Simulation summary

| Compound | Space group | System | Theory | Remark | Formation energy E_f [eV] |
|---|---|---|---|---|---|
| Cs₂PdCuCl₆ | I4/mmm | neutral V_Cl center (next to 1 Cu and 1 Pd), relative to the pure elements, supercell of 30 atoms | r2SCAN | - | 1.46 |
| HfCoAs | Pnma | neutral Hᵢ center, relative to the pure elements, supercell of 24 atoms | MACE-MPA-0 (machine-learned potential) | - | 0.31 |
| InAlPAs | Pmm2 | neutral As_Al center (next to 4 As), relative to the pure elements, supercell of 32 atoms | WC | doubtful: it includes the strain energy of another functional's geometry | 2.26 |
| Ti₃Ta₂NbRu₆ | I4/mmm | neutral V_Ti center (site 1 of 2), relative to the pure elements, supercell of 24 atoms | r2SCAN+SOC | doubtful: it includes the strain energy of another functional's geometry | 1.84 |
| Ni₂CuIn | I-4m2 | neutral V_Cu center, relative to the pure elements, supercell of 32 atoms | OFR2 | doubtful: it includes the strain energy of another functional's geometry | 0.62 |
| ScPtPd₂ | P4/mmm | neutral V_Sc center, relative to the pure elements, supercell of 32 atoms | SevenNet-0 (machine-learned potential) | - | 4.65 |
| Hf₂TiTe₆ | P-3m1 | neutral V_Te center (site 2 of 3), relative to the pure elements, supercell of 36 atoms | PET-OMat-S (machine-learned potential) | doubtful: it includes the strain energy of another functional's geometry | 1.84 |
| In₅Al₃P₇Sb | Pm | neutral In_P center (site 7 of 7), relative to the pure elements, supercell of 32 atoms | WC | doubtful: it includes the strain energy of another functional's geometry | 2.32 |
| Sr₂MgIr₄Ge₃ | P-4m2 | neutral Heᵢ center, relative to the pure elements, supercell of 30 atoms | r2SCAN | - | 2.20 |
| W₂MoS₅Te | P3m1 | neutral V_Mo center, relative to the pure elements, supercell of 36 atoms | r2SCAN+rVV10 | doubtful: it includes the strain energy of another functional's geometry | 6.92 |
| Hf₆CN₅ | P2/m | neutral C_N center (site 3 of 3), relative to the pure elements, supercell of 24 atoms | HSE06 | doubtful: it includes the strain energy of another functional's geometry | 1.01 |
| Rh₃Ni₂ | I4/mmm | neutral V_Ni center, 25-atom supercell, Ni-rich conditions | MACE-MPA-0 (machine-learned potential) | - | 1.56 |
| Pb4SeTe3 | Cmmm | neutral Pb vacancy (next to 2 Se and 4 Te), 32-atom cell, from the pure elements | PBEsol | - | 2.13 |
| Hf₄NiSi | P4/mcc | neutral Hf_Ni center, relative to the pure elements, supercell of 24 atoms | PBEsol | - | 2.35 |
| CaLu₂O₄ | Fd-3m | neutral V_Lu center, relative to the pure elements, supercell of 28 atoms | r2SCAN+rVV10 | - | 13.88 |
| Ca₄PtBiO | I4mm | neutral V_Bi center, relative to the pure elements, supercell of 35 atoms | HSE06 | doubtful: it includes the strain energy of another functional's geometry | 2.96 |
| Y₆As₃TeS₂ | C2/m | neutral V_As center (site 1 of 2), relative to the pure elements, supercell of 36 atoms | r2SCAN | - | 4.28 |
| Ag₇Al | P-1 | neutral Agᵢ center, 24-atom supercell, Ag-rich conditions | LDA | doubtful: it includes the strain energy of another functional's geometry | 1.45 |
| RuIn2BiO8 | Cmmm | neutral Ru-on-In antisite, 24-atom cell, from the pure elements | r2SCAN | doubtful: the cells may be in different spin or electronic states, so their differences needn't come from the stated change | 1.17 |
| Sc₂Ti₂Sn₂O | I4/mmm | neutral Nᵢ center, relative to the pure elements, supercell of 35 atoms | PBEsol | - | -1.31 |
| Ti₂NbCo₃ | Imma | neutral Ti_Nb center, relative to the pure elements, supercell of 24 atoms | r2SCAN | - | -0.33 |
| CrTi₃C₂N₂ | P4mm | neutral V_C center (next to 1 Cr and 5 Ti), relative to the pure elements, supercell of 32 atoms | r2SCAN | - | 1.33 |
| Ba₂SrPd₄Sn₃ | P-4m2 | neutral Pd_Sn center (4-fold site), relative to the pure elements, supercell of 30 atoms | r2SCAN | doubtful: it includes the strain energy of another functional's geometry | 0.95 |
| K3TeH | Pm-3m | neutral H interstitial, 40-atom cell, from the pure elements | r2SCAN | doubtful | 1.85 |